Relaxed structures from a DFT study of these cases:
- Sn on Ga's site with added H near the interface of amorphous Al2O3 on amorphous InGaZnO4
- Sn on Ga's site near the interface of amorphous Al2O3 on amorphous InGaZnO4

They can include metastable forms and reference structures, such as a clean host or a free molecule. Learned potentials proposed many of the starting structures, and made any amorphous part.

A periodic cell (Al52Ga19HIn20O158SnZn20, charge +2), relaxed in r2SCAN:
271
Lattice="11 0 0 0 11 0 0 0 25.6374" pbc="T T T"
O 7.614 9.474 0.183
Ga 8.355 3.751 0.263
O 0.311 9.91 0.258
In 2.591 3.983 0.4
Zn 3.588 0.336 0.577
Zn 7.11 0.271 0.611
O 5.772 7.215 0.734
In 9.431 9.043 1.02
O 5.887 3.272 1.08
Ga 5.741 5.333 1.067
In 3.605 7.479 1.072
O 1.408 7.684 1.127
O 9.011 5.268 1.157
In 10.97 6.121 1.172
O 3.879 5.355 1.259
O 9.167 2.575 1.487
Zn 0.042 2.893 1.582
O 3.378 9.733 1.631
O 0.534 0.978 1.761
O 3.37 2.035 1.764
Zn 1.485 9.572 1.851
O 1.069 4.412 2.114
O 5.937 0.155 2.346
Sn 5.393 2.035 2.446
O 8.806 10.602 2.401
O 9.612 7.518 2.526
O 6.358 5.456 2.909
Ga 10.407 0.257 3.027
Zn 8.446 5.779 3.006
O 4.258 7.581 3.122
Zn 9.015 2.825 3.371
Ga 2.635 1.894 3.501
O 0.383 9.669 3.477
O 7.147 2.23 3.58
In 4.199 9.73 3.575
O 1.007 6.635 3.655
Ga 1.312 4.798 3.952
Ga 10.709 7.921 3.956
O 4.414 2.581 4.084
Zn 4.979 4.648 4.131
In 7.376 10.807 4.063
O 2.812 0.231 4.157
O 9.383 4.474 4.232
O 1.429 2.923 4.346
H 6.93 2.908 4.303
Zn 2.825 7.011 4.285
In 6.036 7.232 4.289
O 10.018 1.378 4.417
O 6.01 9.289 4.446
O 3.162 5.079 4.611
O 7.92 6.759 5.01
O 2.905 8.73 5.145
Zn 1.52 10.067 5.087
O 6.299 3.864 5.404
O 8.682 10.021 5.5
Zn 10.969 3.052 5.734
O 6.429 0.798 5.764
Ga 5.395 2.271 5.761
O 10.634 8.121 5.75
O 0.799 4.937 5.873
In 8.329 4.821 6.007
O 5.023 6.723 6.123
In 9.676 0.577 6.424
In 2.646 4.103 6.52
In 8.637 8.163 6.592
O 3.842 2.279 6.702
O 9.335 2.715 6.747
O 0.776 10.764 6.746
Zn 0.265 6.555 6.772
In 3.875 8.257 6.95
Zn 2.444 0.939 7.253
O 1.244 2.617 7.278
O 4.12 10.368 7.282
O 9.402 6.249 7.382
Zn 5.622 5.505 7.542
O 1.714 7.683 7.618
In 6.336 10.762 7.586
O 7.319 4.509 7.818
O 6.993 8.747 7.778
Ga 0.766 9.289 7.927
O 3.993 4.499 8.029
O 8.389 0.436 8.098
O 5.994 1.876 8.501
In 8.002 2.586 8.485
Ga 4.322 2.713 8.636
O 10.066 9.033 8.612
Zn 8.497 5.546 9.043
O 3.251 1.149 9.143
In 0.254 3.085 9.07
O 4.172 8.318 9.052
Ga 3.858 10.22 9.181
O 1.926 9.758 9.343
O 5.897 6.138 9.39
O 10.939 1.084 9.535
O 9.379 3.805 9.602
Zn 2.251 7.601 9.598
In 6.294 8.184 9.709
O 5.693 10.406 9.736
In 9.308 10.935 9.967
O 1.803 3.928 10.064
Zn 1.609 0.443 10.22
O 8.309 7.091 10.234
Ga 9.983 7.911 10.158
O 4.561 3.41 10.422
O 0.483 6.919 10.362
Zn 6.082 1.23 10.514
O 8.015 1.533 10.529
Ga 4.704 5.284 10.484
O 3.2 6.425 10.806
Ga 2.922 2.99 11.295
O 9.762 9.4 11.291
In 1.255 5.372 11.636
O 2.156 1.403 11.733
In 9.117 2.828 11.778
O 3.361 9.394 11.827
O 5.883 8.531 11.946
Zn 7.542 6.315 12.005
Ga 4.219 7.55 12.003
O 5.436 5.97 12.107
O 5.192 1.245 12.204
O 10.92 3.711 12.185
O 8.092 4.554 12.385
Zn 4.949 10.361 12.451
O 2.874 4.259 12.578
O 10.097 1.08 12.748
Ga 0.91 1.266 13.072
Ga 9.797 8.978 13.105
O 8.296 7.796 13.198
Ga 2.268 9.133 13.33
O 0.535 8.281 13.395
Zn 4.355 4.933 13.518
O 3.238 7.379 13.516
O 0.594 5.621 13.644
Ga 5.923 2.05 13.66
O 7.785 2.198 13.706
Ga 6.692 8.476 13.774
O 1.506 10.759 13.921
O 5.874 3.844 14.022
Al 0.027 4.008 13.988
Al 7.732 4.093 14.056
O 6.234 10.23 14.054
O 0.992 2.568 14.311
Al 0.644 7.001 14.649
O 9.495 9.964 14.6
In 9.294 1.09 14.792
O 9.432 3.822 14.814
O 7.466 5.62 15.026
O 3.139 9.278 15.089
O 5.744 7.654 15.219
Al 3.65 7.552 15.335
O 5.313 1.482 15.352
O 4.139 5.745 15.367
O 10.206 7.263 15.606
O 1.976 6.814 15.743
Al 1.967 10.469 15.659
Al 6.173 10.966 15.666
O 3.078 3.446 15.813
Al 5.841 5.745 15.848
Al 1.413 2.558 16.067
O 0.668 4.294 16.131
Al 2.45 5.087 16.088
Al 8.641 6.525 16.053
Al 9.845 9.004 16.073
O 7.818 0.338 16.208
O 2.263 1.04 16.29
O 10.542 1.896 16.441
Al 4.606 2.804 16.393
O 8.195 8.286 16.352
O 0.489 9.686 16.365
Al 9.846 3.606 16.649
O 5.76 4.141 16.771
O 5.537 9.791 16.8
Al 6.529 8.269 16.936
O 8.088 2.824 17.215
O 8.933 5.166 17.182
O 3.969 7.704 17.29
O 6.668 6.441 17.364
Al 7.298 4.329 17.616
O 2.741 10.202 17.683
Al 7.912 1.174 17.764
O 4.313 1.971 17.909
O 2.547 5.244 17.855
Al 4.199 9.347 17.852
Al 2.652 1.093 18.128
O 1.548 2.6 18.058
Al 0.997 9.61 18.075
Al 2.748 6.909 18.332
O 10.323 3.532 18.491
O 10.192 9.115 18.536
O 6.5 0.566 18.644
Al 10.897 1.814 18.643
Al 1.161 4.336 18.601
O 1.394 7.984 18.576
O 9.335 0.834 18.745
O 6.764 8.541 18.718
O 0.879 0.225 18.833
O 0.13 5.778 18.869
Al 7.222 6.823 19.14
Al 9.473 5.072 19.193
O 7.48 4.764 19.322
O 8.957 6.859 19.329
Al 10.709 7.465 19.266
Al 5.132 1.55 19.451
O 4.571 9.38 19.637
Al 9.495 10.321 19.642
Al 6.402 10.009 19.782
O 3.361 0.925 19.876
O 3.481 6.776 19.941
O 1.895 4.273 20.319
O 6.003 2.834 20.443
O 5.976 6.425 20.352
O 0.452 1.93 20.45
O 8.011 10.206 20.51
Al 0.987 0.216 20.712
Al 4.864 7.797 20.734
Al 6.181 4.655 20.761
O 5.591 0.386 20.878
O 9.798 4.728 20.923
O 2.1 9.789 20.865
Al 3.784 10.516 20.934
Al 2.968 5.501 21.037
O 0.126 7.499 20.999
O 10.463 10.374 21.077
Al 1.323 3.026 21.44
O 6.213 8.809 21.483
O 4.401 4.613 21.633
Al 6.631 1.681 21.781
Al 0.081 5.8 21.789
Al 1.693 8.184 21.759
O 3.636 8.236 22.018
O 1.846 6.293 22.149
Al 7.623 9.63 22.129
O 8.295 2.36 22.229
O 7.211 4.869 22.287
Al 8.9 4.213 22.361
O 1.01 0.477 22.543
O 2.713 2.461 22.467
O 0.47 3.989 22.615
O 3.905 10.951 22.763
Al 4.161 3.375 22.867
Al 10.638 10.235 22.859
O 7.037 0.124 23.015
O 9.091 9.088 22.991
O 5.637 2.41 23.099
O 9.806 5.935 23.081
Al 2.494 0.865 23.28
O 0.793 8.857 23.279
Al 4.166 7.922 23.64
Al 6.617 5.775 23.69
O 5.06 6.459 23.704
Al 9.308 7.466 23.743
Al 5.396 10.835 23.728
Al 8.737 1.713 23.833
O 10.035 0.541 24.21
O 9.364 3.527 24.197
O 7.613 7.174 24.192
Al 0.136 3.943 24.298
O 5.37 9.142 24.277
O 4.074 3.453 24.651
O 2.857 8.062 24.786
Al 5.755 2.658 24.939
O 2.187 0.526 24.952
Al 1.067 8.377 25.003
O 7.529 1.961 25.144
O 6.761 4.628 25.079
O 5.248 0.817 25.246
O 0.996 5.181 25.185
O 10.292 7.648 25.224
Al 6.574 8.216 25.195
O 0.707 2.595 25.325
Al 0.485 0.735 25.487

A periodic cell (Al52Ga19HIn20O158SnZn20, charge +2), relaxed in r2SCAN:
271
Lattice="11 0 0 0 11 0 0 0 25.6374" pbc="T T T"
O 7.575 9.398 0.152
O 0.292 9.858 0.218
Ga 8.325 3.717 0.269
In 2.55 3.915 0.43
Zn 6.981 0.154 0.56
Zn 3.539 0.288 0.58
O 5.716 7.164 0.699
In 9.401 8.984 0.978
O 5.829 3.223 1.097
Ga 5.693 5.292 1.057
O 8.988 5.264 1.079
In 3.566 7.437 1.078
O 1.376 7.631 1.117
In 10.957 6.068 1.173
O 3.836 5.306 1.282
Zn 10.95 2.838 1.611
O 3.307 9.685 1.62
O 0.424 0.93 1.71
O 9.043 2.641 1.665
O 3.295 2.01 1.801
Zn 1.426 9.518 1.832
O 1.011 4.346 2.148
O 5.75 0.023 2.303
Sn 5.326 1.94 2.422
H 7.817 1.967 2.416
O 8.748 10.517 2.351
O 9.596 7.473 2.51
O 6.364 5.468 2.868
Zn 8.404 5.766 2.922
Ga 10.339 0.185 2.981
O 4.252 7.572 3.118
O 7.274 1.92 3.271
O 0.35 9.635 3.46
Ga 2.634 1.917 3.582
In 4.161 9.728 3.553
Zn 9.069 2.872 3.697
O 1.004 6.61 3.657
Ga 10.687 7.88 3.946
Ga 1.296 4.781 3.979
In 7.341 10.764 4.03
O 4.474 2.59 4.074
Zn 4.994 4.65 4.064
O 2.793 0.238 4.185
O 9.385 4.618 4.232
Zn 2.824 6.996 4.3
In 6.005 7.246 4.312
O 10.023 1.31 4.37
O 1.41 2.921 4.437
O 5.946 9.309 4.513
O 3.168 5.061 4.588
O 7.881 6.822 5.037
O 2.877 8.73 5.131
Zn 1.478 10.054 5.076
O 6.222 4.073 5.498
O 8.668 10.016 5.467
O 6.523 0.899 5.73
Ga 5.516 2.392 5.73
O 10.638 8.139 5.734
O 0.862 4.98 5.935
Zn 0.065 3.128 5.958
In 8.292 4.892 5.996
O 4.981 6.755 6.133
In 9.685 0.578 6.356
O 9.318 2.73 6.623
In 2.735 4.16 6.551
In 8.638 8.189 6.579
O 3.936 2.338 6.689
O 0.792 10.806 6.743
Zn 0.28 6.604 6.794
In 3.876 8.311 6.936
Zn 2.529 0.98 7.233
O 4.143 10.425 7.26
O 1.343 2.67 7.398
O 9.412 6.293 7.38
Zn 5.666 5.495 7.485
In 6.372 10.822 7.546
O 1.722 7.741 7.63
O 7.373 4.512 7.844
O 7.027 8.815 7.776
Ga 0.799 9.356 7.95
O 8.457 0.465 8.063
O 4.046 4.533 8.095
O 6.06 1.891 8.497
In 8.079 2.594 8.453
Ga 4.389 2.731 8.642
O 10.109 9.077 8.654
Zn 8.544 5.561 9.043
O 4.199 8.364 9.035
O 3.311 1.182 9.157
In 0.356 3.101 9.234
Ga 3.907 10.264 9.165
O 5.945 6.186 9.339
O 1.975 9.802 9.352
O 0 1.1 9.623
O 9.435 3.803 9.573
Zn 2.295 7.649 9.6
In 6.324 8.22 9.69
O 5.734 10.433 9.722
In 9.365 10.918 9.93
O 1.935 3.977 10.108
O 8.36 7.099 10.239
Ga 10.03 7.923 10.187
Zn 1.686 0.457 10.275
O 4.657 3.427 10.437
Ga 4.756 5.312 10.42
O 0.543 6.947 10.384
Zn 6.133 1.243 10.509
O 8.067 1.508 10.512
O 3.256 6.453 10.788
Ga 3.034 3.01 11.336
O 9.8 9.413 11.316
In 1.362 5.42 11.655
O 2.217 1.444 11.777
In 9.124 2.801 11.767
O 3.38 9.403 11.845
O 5.912 8.556 11.936
Zn 7.576 6.311 11.989
Ga 4.265 7.566 11.997
O 10.951 3.719 12.073
O 5.491 5.984 12.068
O 5.23 1.259 12.199
O 8.15 4.552 12.387
Zn 4.973 10.374 12.448
O 2.931 4.279 12.616
O 10.148 1.128 12.798
Ga 0.966 1.294 13.115
Ga 9.821 8.963 13.12
O 8.318 7.786 13.2
Ga 2.286 9.124 13.338
O 0.561 8.26 13.414
Zn 4.426 4.978 13.502
O 3.277 7.36 13.506
Ga 5.953 2.057 13.665
O 7.818 2.202 13.721
O 0.607 5.596 13.652
Al 10.99 3.99 13.846
Ga 6.716 8.474 13.771
O 1.521 10.76 13.93
O 5.914 3.853 14.008
Al 7.768 4.099 14.057
O 6.251 10.228 14.052
O 1.017 2.651 14.32
O 9.51 9.94 14.616
Al 0.653 6.976 14.666
In 9.306 1.06 14.806
O 9.483 3.861 14.807
O 7.484 5.616 15.028
O 3.144 9.259 15.089
O 5.757 7.651 15.213
O 5.329 1.479 15.346
Al 3.674 7.538 15.332
O 4.167 5.735 15.373
O 10.221 7.242 15.628
O 2 6.786 15.738
Al 1.979 10.455 15.67
Al 6.178 10.956 15.664
O 3.089 3.434 15.831
Al 5.863 5.729 15.856
Al 1.413 2.558 16.089
Al 2.499 5.079 16.116
Al 8.652 6.508 16.068
Al 9.855 8.985 16.102
O 7.823 0.307 16.213
O 2.266 1.035 16.283
O 10.55 1.886 16.402
Al 4.614 2.786 16.399
O 0.714 4.284 16.374
O 8.202 8.268 16.358
O 0.503 9.669 16.367
Al 9.865 3.588 16.655
O 5.771 4.12 16.768
O 5.541 9.783 16.798
Al 6.535 8.259 16.935
O 8.091 2.788 17.195
O 8.925 5.135 17.186
O 3.979 7.699 17.291
O 6.667 6.434 17.364
Al 7.305 4.285 17.618
O 2.744 10.191 17.676
Al 7.914 1.146 17.766
O 4.319 1.945 17.909
O 2.612 5.239 17.88
Al 4.206 9.34 17.852
Al 2.655 1.073 18.131
O 1.544 2.546 18.095
Al 1.002 9.588 18.077
Al 2.767 6.904 18.343
O 10.292 3.485 18.507
Al 1.136 4.331 18.474
O 10.18 9.081 18.505
O 1.397 7.963 18.575
O 6.501 0.543 18.652
O 9.338 0.799 18.741
Al 10.9 1.79 18.692
O 6.763 8.526 18.72
O 0.107 5.758 18.819
O 0.868 0.185 18.852
Al 7.214 6.802 19.137
Al 9.468 5.042 19.189
Al 10.702 7.431 19.248
O 7.466 4.734 19.319
O 8.947 6.832 19.333
Al 5.129 1.522 19.454
O 4.569 9.359 19.639
Al 9.489 10.281 19.633
Al 6.399 9.987 19.788
O 3.367 0.894 19.872
O 3.476 6.768 19.957
O 1.841 4.27 20.288
O 5.993 2.808 20.442
O 5.97 6.402 20.353
O 0.428 1.881 20.482
O 8.008 10.182 20.515
Al 0.967 0.17 20.727
Al 4.858 7.773 20.745
Al 6.167 4.628 20.752
O 5.59 0.361 20.89
O 9.789 4.696 20.915
O 2.092 9.755 20.859
Al 3.77 10.485 20.933
Al 2.945 5.464 21.011
O 0.126 7.451 20.98
O 10.452 10.311 21.073
Al 1.301 3.021 21.414
O 6.204 8.788 21.488
O 4.379 4.577 21.62
Al 1.686 8.143 21.748
Al 6.612 1.666 21.782
Al 0.079 5.757 21.778
O 3.625 8.222 22.02
Al 7.614 9.606 22.132
O 8.276 2.326 22.233
O 1.843 6.256 22.15
O 7.199 4.827 22.277
O 2.683 2.436 22.449
Al 8.893 4.176 22.354
O 0.988 0.415 22.557
O 0.444 3.949 22.619
O 3.878 10.933 22.756
Al 4.13 3.349 22.866
Al 10.618 10.18 22.858
O 7.028 0.098 23.035
O 9.07 9.04 22.992
O 5.615 2.39 23.103
O 9.798 5.886 23.073
Al 2.466 0.848 23.275
O 0.774 8.799 23.263
Al 4.136 7.881 23.637
Al 6.592 5.717 23.679
O 5.048 6.428 23.685
Al 9.286 7.411 23.732
Al 5.367 10.801 23.709
Al 8.693 1.662 23.837
O 9.998 0.496 24.203
O 9.327 3.487 24.209
O 7.594 7.107 24.183
Al 0.101 3.914 24.302
O 5.338 9.109 24.264
O 4.032 3.414 24.653
O 2.832 8.013 24.784
Al 5.729 2.644 24.943
O 2.159 0.538 24.952
Al 1.043 8.321 24.986
O 6.705 4.559 25.071
O 5.208 0.782 25.236
O 7.51 1.917 25.182
O 0.986 5.134 25.193
O 10.273 7.595 25.206
Al 6.532 8.148 25.159
O 0.629 2.567 25.35
Al 0.442 0.697 25.469

A periodic cell (Al52Ga19HIn20O158SnZn20, charge +2), relaxed in r2SCAN:
271
Lattice="11 0 0 0 11 0 0 0 25.6374" pbc="T T T"
Ga 8.306 3.773 0.121
O 7.613 9.424 0.202
O 0.308 9.9 0.256
In 2.595 3.948 0.455
Zn 6.789 0.081 0.567
Zn 3.592 0.347 0.63
O 5.737 7.194 0.677
O 5.911 3.285 1.091
O 9.019 5.177 1.111
Ga 5.721 5.333 1.076
In 10.957 6.098 1.117
In 3.587 7.481 1.087
O 1.393 7.654 1.11
In 9.433 9.059 1.081
O 3.864 5.356 1.295
H 8.859 1.7 1.445
O 9.068 2.633 1.608
O 3.312 9.686 1.613
O 3.367 2.106 1.745
Zn 0.062 2.862 1.699
O 0.396 0.957 1.769
Zn 1.447 9.531 1.866
O 5.579 0.1 2.128
O 0.989 4.446 2.137
Sn 5.488 2.02 2.47
O 9.656 7.454 2.523
O 8.852 10.576 2.507
O 6.406 5.503 2.882
Zn 8.447 5.736 2.941
O 4.351 7.611 3.121
Ga 10.44 0.243 3.184
Ga 2.751 1.918 3.512
O 0.414 9.641 3.519
In 4.289 9.772 3.506
O 7.13 1.836 3.592
Zn 8.76 2.777 3.681
O 1.11 6.651 3.695
Ga 1.333 4.805 3.971
Ga 10.749 7.862 3.972
O 4.504 2.63 4.072
Zn 5.031 4.71 4.114
O 2.884 0.244 4.153
O 1.454 2.901 4.244
O 9.305 4.476 4.241
Zn 2.93 7.025 4.324
In 6.121 7.324 4.31
In 7.576 10.873 4.345
O 6.133 9.398 4.388
O 10 1.411 4.514
O 3.19 5.072 4.601
O 7.99 6.881 5.046
Zn 1.616 10.028 5.072
O 3.045 8.752 5.158
O 6.258 4.091 5.513
Ga 5.632 2.36 5.676
Zn 0.055 2.808 5.673
O 10.709 8.042 5.759
O 8.878 10.097 5.774
O 0.802 4.816 5.867
O 6.631 0.898 6.008
In 8.299 4.966 5.997
O 5.088 6.727 6.095
In 2.725 4.034 6.465
O 4.047 2.281 6.651
Zn 0.322 6.46 6.748
In 8.751 8.193 6.719
O 0.948 10.657 6.772
In 9.895 0.424 7.011
In 3.981 8.236 6.981
Zn 2.703 0.837 7.146
O 9.668 2.557 7.097
O 1.435 2.477 7.169
O 9.449 6.21 7.403
O 4.19 10.337 7.362
Zn 5.657 5.389 7.456
O 1.831 7.556 7.595
O 7.41 4.441 7.823
O 6.984 8.738 7.787
In 6.38 10.788 7.761
Ga 0.888 9.151 7.889
O 3.987 4.491 8.043
O 8.362 0.363 8.464
O 10.155 8.885 8.464
O 6.006 1.876 8.629
In 8.016 2.558 8.572
Ga 4.333 2.686 8.597
In 0.211 3.045 8.809
O 3.282 1.119 9.12
Zn 8.531 5.523 9.059
O 4.212 8.26 9.092
O 10.877 0.983 9.263
O 5.928 6.075 9.329
Ga 3.864 10.151 9.282
O 1.95 9.685 9.361
Zn 2.261 7.512 9.587
O 9.434 3.828 9.664
In 6.324 8.13 9.695
O 5.666 10.383 9.883
Zn 1.572 0.483 10.012
O 1.657 3.894 10.006
Ga 9.988 7.937 10.091
O 8.315 7.093 10.222
O 4.493 3.385 10.411
Ga 4.692 5.253 10.396
O 0.468 6.916 10.369
In 9.331 0.207 10.462
Zn 5.988 1.325 10.567
O 7.9 1.747 10.673
O 3.183 6.352 10.802
Ga 2.823 2.996 11.21
O 9.753 9.362 11.284
O 2.08 1.381 11.599
In 1.183 5.336 11.624
In 9.128 3.041 11.741
O 3.414 9.346 11.781
Zn 7.496 6.378 11.997
Ga 4.226 7.488 11.985
O 5.92 8.441 11.986
O 5.409 5.902 12.058
O 5.16 1.216 12.27
O 10.966 3.654 12.295
O 10.064 1.007 12.41
Zn 5.029 10.309 12.368
O 8.11 4.666 12.466
O 2.786 4.185 12.584
Ga 0.85 1.245 12.93
Ga 9.808 8.95 13.1
O 8.313 7.792 13.251
Ga 2.287 9.124 13.267
O 0.544 8.285 13.393
Zn 4.328 4.851 13.454
O 3.231 7.374 13.497
O 0.538 5.628 13.639
Ga 5.953 2.019 13.678
O 7.824 2.204 13.733
Ga 6.698 8.463 13.809
O 1.494 10.758 13.816
O 5.875 3.82 14.018
Al 0.037 4.004 14.098
Al 7.718 4.107 14.092
O 6.267 10.222 14.063
O 0.733 2.358 14.353
Al 0.637 7.007 14.639
O 9.523 10.019 14.567
In 9.316 1.129 14.807
O 9.396 3.823 14.87
O 7.438 5.625 15.06
O 3.098 9.275 15.068
O 5.716 7.645 15.235
O 4.114 5.722 15.325
Al 3.625 7.546 15.312
O 5.337 1.475 15.374
O 10.201 7.293 15.605
Al 1.91 10.477 15.557
O 1.964 6.798 15.734
Al 6.19 10.956 15.673
O 3.048 3.402 15.758
Al 5.803 5.755 15.847
O 0.669 4.263 15.992
Al 2.448 5.063 16.048
Al 8.642 6.538 16.04
Al 1.377 2.517 16.062
Al 9.825 9.036 16.058
O 7.833 0.345 16.227
O 2.227 1.004 16.279
O 8.172 8.3 16.329
O 0.474 9.711 16.344
Al 4.589 2.797 16.375
O 10.496 1.895 16.537
Al 9.777 3.6 16.688
O 5.72 4.152 16.776
O 5.531 9.787 16.802
Al 6.512 8.262 16.942
O 8.924 5.192 17.195
O 8.048 2.855 17.255
O 3.953 7.7 17.278
O 6.642 6.439 17.384
Al 7.259 4.381 17.62
O 2.742 10.208 17.733
Al 7.889 1.192 17.78
O 2.514 5.226 17.822
Al 4.189 9.343 17.849
O 4.279 1.971 17.892
O 1.536 2.606 18.034
Al 2.633 1.077 18.118
Al 1.001 9.623 18.053
Al 2.726 6.896 18.307
O 10.324 3.556 18.493
O 1.378 7.985 18.541
O 10.185 9.129 18.517
O 6.471 0.573 18.649
Al 10.872 1.816 18.615
Al 1.164 4.327 18.64
O 6.754 8.55 18.723
O 0.853 0.234 18.825
O 9.301 0.855 18.776
O 0.137 5.78 18.89
Al 9.468 5.089 19.207
Al 7.221 6.839 19.15
O 7.466 4.801 19.329
O 8.958 6.877 19.331
Al 10.71 7.478 19.254
Al 5.099 1.561 19.434
O 4.571 9.395 19.646
Al 9.49 10.326 19.635
Al 6.392 10.026 19.787
O 3.363 0.928 19.876
O 3.472 6.774 19.921
O 1.908 4.261 20.327
O 0.449 1.942 20.438
O 5.967 2.88 20.385
O 5.972 6.46 20.371
O 8.006 10.185 20.501
Al 0.959 0.228 20.711
Al 4.848 7.815 20.738
Al 6.167 4.689 20.752
O 2.065 9.794 20.846
O 5.616 0.425 20.91
O 9.787 4.723 20.931
Al 3.74 10.507 20.925
Al 2.962 5.51 21.036
O 0.121 7.514 20.986
O 10.441 10.386 21.081
Al 1.313 3.022 21.453
O 6.185 8.851 21.512
O 4.394 4.625 21.637
Al 6.6 1.779 21.706
Al 0.067 5.81 21.789
Al 1.673 8.189 21.753
O 3.611 8.261 22.005
O 1.834 6.299 22.138
Al 7.64 9.616 22.119
O 8.264 2.337 22.209
O 7.21 4.856 22.264
Al 8.902 4.179 22.377
O 1 0.478 22.549
O 2.704 2.461 22.479
O 0.458 3.979 22.624
O 3.875 10.946 22.736
Al 4.141 3.39 22.875
Al 10.632 10.225 22.86
O 9.089 9.07 22.979
O 7.133 0.135 23.081
O 5.629 2.424 23.074
O 9.819 5.966 23.071
Al 2.479 0.868 23.301
O 0.786 8.853 23.279
Al 6.598 5.778 23.646
O 5.062 6.501 23.635
Al 4.154 7.954 23.629
Al 5.392 10.852 23.646
Al 8.527 1.443 23.748
Al 9.307 7.466 23.752
O 9.978 0.482 24.189
O 9.33 3.59 24.162
O 7.61 7.152 24.175
Al 0.108 3.906 24.308
O 5.385 9.17 24.254
O 4.066 3.467 24.655
O 2.855 8.071 24.78
Al 5.74 2.681 24.934
O 2.174 0.566 24.981
O 6.695 4.615 25.023
Al 1.063 8.377 25.006
O 5.207 0.835 25.147
O 7.528 1.959 25.164
O 1.023 5.122 25.18
O 10.271 7.655 25.24
Al 6.565 8.189 25.161
O 0.574 2.562 25.381
Al 0.449 0.719 25.497
